Simulation summary

r2SCAN+rVV10 run on Pca2_1 ZrO2 (011) slab in vacuum (8 cation layers), polar axis c, with 4 H2O taken up on each face and 1 × (H⁺ taken off on the positive face and H⁺ added on the negative face) per 38 Å² cell (remark: not checked against measurements) finished: mean d(M–O_3c) at the P⁺ surface = 2.11 angstrom, mean Bader charge q_B of μ_3-O at the surface on the positive side of the polarization = -1.31 e, average cation–OH bond length for 1-fold coordinated OH on the positive polar surface = 2.10 angstrom, average Bader charge of OH coordinated to 1 cation on the positively polarized surface = -0.68 e, average M–(μ_2-OH) bond length at the P+ surface = 2.15 angstrom, average Bader charge of OH coordinated to 2 cations on the positively polarized surface = -0.70 e
r2SCAN+rVV10 run on free-standing HfO2 slab (parent phase: monoclinic P21/c, orientation: (-111), cation layers: 8), with 4 H2O taken up on each face per 44 Å² cell (remark: not checked against measurements) finished: ⟨M–O⟩ bond length of 3-coordinated surface O atoms = 2.12 angstrom, average Bader charge of 3-fold coordinated surface O = -1.32 e, ⟨M–O⟩ bond length of 4-coordinated surface O atoms = 2.17 angstrom, average Bader charge of 4-fold coordinated surface O = -1.35 e, average bond length of surface OH bonded to 1 metal atom = 2.15 angstrom, average Bader charge of surface OH bonded to 1 cation = -0.69 e
r2SCAN+rVV10 run on a free-standing (211) film of 5 cation layers cut from antipolar orthorhombic (Pbca) Hf0.5Zr0.5O2, indexed on a 10.0 × 5.2 × 5.1 Å cell, Hf and Zr in alternate planes, with 4 H2O taken up on each face per 90 Å² cell (remark: not checked against measurements; sensitive to the arrangement of H) finished: average bond length of 3-fold coordinated O at the surface with the higher vacuum level = 2.14 angstrom, mean Bader charge q_B of oxygen with 3 cation neighbours at the face where the vacuum level is higher = -1.32 e, average bond length of 4-fold coordinated O at the surface with the higher vacuum level = 2.17 angstrom, mean Bader charge q_B of oxygen with 4 cation neighbours at the face where the vacuum level is higher = -1.34 e, average bond length of OH bonded to 1 cation on the surface with the higher vacuum level = 2.10 angstrom, average net Bader charge of OH with 1 cation neighbor at the higher-vacuum-level surface = -0.68 e